First-principles data

trigonal Ta2N (P-31m), He in an interstitial position (He_i), energetically preferred site, He with 3 Ta and 3 N neighbors | r2SCAN | shortest He-Ta distance: 1.94 Å | shortest He-N distance: 2.21 Å | distance of He from the nearest ideal Ta site: 1.74 Å
amorphous gallium zinc oxide with an atomic Ga:Zn ratio of 5:1, O atom (bonded to 3 Ga; 3.17 Å from the defect) at interstitial H (charge -1; as H on metal; nearest metals Ga at 1.7 Å, Zn at 1.7 Å, Ga at 3.0 Å, Ga at 3.1 Å and Ga at 3.2 Å) | LAK on r²SCAN geometries (remark: such values missed their lab check; a learned potential made the glass; usually not the lowest form at this charge; includes a lasting rearrangement of the glass) | quadrupole coupling C_Q of ¹⁷O: 4.66 MHz
MgO (Fm-3m), N on O's site next to a vacancy of O, charge 0, spin 1/2, about C2v symmetry, nucleus: Mg with 5 O at 2.02 to 2.09 Å, with the most spin, mean of 2 alike | r²SCAN on HSE06 geometries | quadrupole coupling eQVzz/h of ²⁵Mg: 5.24 MHz | net spin on the atom (in its Voronoi cell): 0.137 electrons
amorphous gallium zinc oxide with an atomic Ga:Zn ratio of 1:2, O atom (neighbours Zn at 1.95 Å (which has 4 O), Zn at 1.98 Å (3 O), Ga at 2.00 Å (4 O), Zn at 2.10 Å (4 O); 2.28 Å from the defect) at an O vacancy (charge 0; the missing O was bonded to 2 Ga and 2 Zn; nearest metals Ga at 1.5 Å, Zn at 1.5 Å, Ga at 1.9 Å, Zn at 2.9 Å and Ga at 3.5 Å) | LAK ΔSCF on r²SCAN geometries (remark: not checked against measurements; a learned potential made the glass) | core-level O 1s binding-energy shift (relative to its element's mean in the defect-free film): -0.50 eV
heavily doped InGaZnO4 (R3m) in which 1.4×10²¹ tantalum atoms per cm³ replace 11.1% of the zinc atoms, periodically doped crystal, Ga and Zn segregated by layer, neutral dopants in a Cs configuration, cell held at the pristine r2SCAN size and shape, no spin-orbit interaction | LAK on r²SCAN geometries (remark: not checked against measurements; another form is close in energy, and other methods may prefer it) | Fermi level above the conduction band edge (undoped host with as many electrons in jellium): 1.854 eV
amorphous In-Ga-Zn-O (In:Ga:Zn = 3:2:1), O atom (bonded to 2 In and 1 Ga; 2.99 Å from the defect) at an O vacancy (charge 0; the missing O was bonded to 2 In and 1 Ga; nearest metals In at 1.7 Å, In at 1.9 Å, Ga at 2.6 Å, Ga at 3.1 Å and Ga at 3.4 Å) | HSE06 on r²SCAN geometries (remark: such values missed their lab check; a learned potential made the glass) | quadrupole coupling C_Q of ¹⁷O: 5.07 MHz
C vacancy near the interface of nitridated SiO2 with the polar faces of 4H-SiC, 6.4 Å into the 4H-SiC from interface 1, the Si face, (0001), of 4H-SiC against nitrided SiO2, at a site bonded to 4 Si | HSE06 (remark: one site in one model; this method missed its lab check) | transition level above valence band of 4H-SiC (-1/-2): 2.86 eV | transition level below conduction band of 4H-SiC (-1/-2): 0.28 eV | transition level above valence band of amorphous SiO2 (-1/-2): 5.34 eV | transition level below conduction band of amorphous SiO2 (-1/-2): 2.13 eV
the aqueous equilibrium [Bi(NO3)(H2O)7]²⁺ + NO3⁻ ⇌ [Bi(NO3)2(H2O)4]⁺ + 3 H2O, ligand, in any protonation state: nitrate | LC-ωPBE-D3(BJ)/SMD//B3LYP-D4 with no outer waters (remark: the same calculation in ωB97M-V/SMD missed its lab check; the method's mean absolute error on like measurements is 10.4 log units) | log10 of the binding constant at 25 °C: 3.3
gas-phase dissociative ionization e⁻ + GeMe2(OMe)2 → GeMe2(OMe) + OCH3⁺ (rearranged) + 2 e⁻ | CCSD(T)//ωB97X-D3(BJ) (remark: not checked against measurements) | thermochemical threshold energy at 0 K: 11.34 eV
hydroxylated monoclinic ZrO2(-111), with 4.5 bridging OH per nm², band of the bend of OH bonded to Hf and two Zr (the higher in wavenumber of 2 such; one mode per cell) at the reacting site before the step O-HfCl3* + H2O → O-HfCl2(OH)* + HCl (earlier: HfCl4 binds at O-H and loses Cl as HCl), 1.3 nm² cell | PBEsol (remark: such values missed their lab check in r2SCAN+rVV10) | harmonic wavenumber: 838 cm-1
bare wz-ZnO(10-10) surface, reaction AlMe2* → AlMe* + Me* (further dissociation; following AlMe3 → AlMe2* + Me*; the grafted Al is bonded to two O and one Zn of the surface), 1.34 nm² simulation cell | r²SCAN+rVV10 (remark: not checked against measurements) | activation barrier: 0.59 eV | reverse barrier: 0.67 eV
a C vacancy near the interface of Al2O3 on 4H-SiC(0001), 5.9 Å into the 4H-SiC from interface 2, the C face, (000-1), of 4H-SiC against Al2O3, at a site bonded to 4 Si | HSE06 (remark: one site in one model) | net spin moment (charge state -1): 1 μB | shortest distance across the vacancy, Si-Si (charge state -1): 2.50 Å | largest Hirshfeld spin of one atom, on Si (charge state -1): 0.20 μB
C-type Y2O3, substitutional Ni on the Y site (Ni_Y), 6-fold O-coordinated Y site, mean distance 2.28 Å, total magnetic moment 2 μB for q = -1 and 1 μB for q = -2, metastable configuration for q = -2 | r2SCAN | mass-weighted displacement ΔQ between the charge states (-1/-2): 8.51 amu^½ Å | largest displacement of an atom between the charge states (-1/-2): 1.00 Å
hydroxylated α-cristobalite SiO2(101) (single silanols, 4.9 OH/nm²), band of the Si-O stretch of OH bonded to Hf and Si (one mode per cell) at the reacting site before the step O-HfI3* + NH3 → O-HfI2(NH2)* + HI (earlier: HfI4 binds at O-H and loses I as HI), slab model with a cell area of 1.6 nm² | PBEsol (remark: not checked against measurements; less sure, as it couples to atoms that were held; rough, from few k-points) | infrared intensity (per cell, summed over both in-plane directions): 290 km/mol
sublimation 1/2 Yb2(dme)2(C3HF6O)6(s) → YbC13F18H13O5(g) (C3HF6O has SMILES [O-]C(C(F)(F)F)C(F)(F)F), molecular crystal, P21/c, Z = 2 (primitive cell), ordered model of the disordered structure | r²SCAN+rVV10//rev-vdW-DF2 (remark: the same calculation in rev-vdW-DF2 missed its lab check on differences between like compounds) | static sublimation energy (no vibrations): 215.7 kJ/mol | sublimation enthalpy at 298 K (estimated as the static energy minus 2RT): 210.8 kJ/mol
RuCp2 adsorbed on Al-terminated RuAl(100) precovered with 16.1 H per nm², 1.61 nm² cell | RPBE//rev-vdW-DF2 (remark: the same calculation in rev-vdW-DF2 missed its lab check on clean surfaces; it binds differently on the clean surface) | change in adsorption energy from the clean surface (positive if weaker): -0.73 eV
amorphous In-Zn oxide (In:Zn = 5:1), In atom (bonded to 6 O at 2.09 to 2.50 Å), defect-free, quenched sample 6 | LAK on r²SCAN geometries (remark: such values missed their lab check, which had only other elements; a learned potential made the glass) | quadrupole coupling C_Q of ¹¹⁵In: -240 MHz
cubic AlRh (Pm-3m), (110)[001] shear loading, all other σij = 0 | r2SCAN (remark: past the first instability in r2SCAN) | strain energy (at 21% shear strain): 179.3 meV/atom | strain energy (at 24.5% shear strain): 228.6 meV/atom | strain energy (at 28% shear strain): 278.8 meV/atom | strain energy (at 31.5% shear strain): 328.5 meV/atom | strain energy (at 35% shear strain): 376.9 meV/atom
clean GaAs(110), F atom (in F3S, which has no bond to the surface; bonded to S; F-S 1.57 Å; one of 2 alike) of reacted SF6 (split into F3S (with no bond to the surface) and 3 × F (on Ga)), adsorption density 0.74 nm⁻² | r²SCAN on r²SCAN+rVV10 geometries (remark: other products may be lower) | Bader charge of F (ground state): -0.67 e
amorphous Al2O3 on an amorphous InGaZn4O7 substrate, Al atom (bonded to 4 O at 1.70 to 1.80 Å; 2.7 Å from the defect's centre; 1.4 Å into the amorphous InGaZn4O7 from the interface) at an O vacancy with added N (charge +2; spin moment 1 μB; 0.6 Å into the amorphous InGaZn4O7 from the interface) in a stack | r²SCAN ΔSCF on HSE06 geometries (remark: atoms' shifts narrowly missed their lab check; one small model of the interface; the mean of any spin-split line; includes a wider rearrangement of the stack; the frozen core made Al's shifts 12% off in test molecules; includes this model's interface dipole) | core-level Al 2p binding-energy shift (relative to the mean line inside the amorphous Al2O3 without the defect): 0.22 eV
F diffusion into the Ni/Si-terminated NiSi(111) surface, a, b, c labelled so that b < a < c, most weakly bound adatom of the F layer at 5.2 atoms per square nanometre (4 per cell), all other adatoms left adsorbed, from the lowest-energy site no deeper than 2.15 Å to the lowest-energy site between 2.15 and 4.3 Å deep | r²SCAN+rVV10 + harmonic transition-state theory on rescaled rev-vdW-DF2 geometries and vibrations (remark: not checked against measurements; metastable, as a structure with another adatom moved lies lower) | log10 of the rate constant in s⁻¹ (200 °C): 7.7 | log10 of the rate constant in s⁻¹ (300 °C): 8.6 | log10 of the rate constant in s⁻¹ (400 °C): 9.3
GaP, substitutional Ir on the Ga site (Ir_Ga), spin magnetic moments of 0 and 1 μB in charge states +2 and +1, respectively | HSE06 | mass-weighted displacement ΔQ between the charge states (+2/+1): 2.16 amu^½ Å | largest displacement of an atom between the charge states (+2/+1): 0.12 Å
the gas-phase ligand exchange ZrF4 + BCl3 → ZrClF3 + BCl2F | PW6B95-D3(BJ)//ωB97X-D3(BJ) (remark: not checked against measurements) | transition-state enthalpy at 298 K (relative to the separated reactants, singlet path, step 2 of 2): -37.8 kJ/mol
cluster of 4 Sn atoms on the bare RuO2(110) surface, lowest-lying isomer found, unreacted with the support | r²SCAN+rVV10 (remark: this method missed its lab check; the slab's magnetism may be an artefact) | binding energy per atom against isolated adatoms (positive if bound): -0.29 eV | energy to detach one atom as an isolated adatom: -0.41 eV | binding energy per atom against free atoms (positive if bound): 3.95 eV